CaZnFe(AsO4)2(O2) (P-1) by r²SCAN+U => distance to the next valence band of its spin 0.19 eV
Ag2CdF6 (P-1) by DFT-r2SCAN => distance to the next valence band of its spin 0.00 eV
La7TcCl12 (R-3) by r²SCAN+rVV10 => distance to the next valence band of its spin 0.11 eV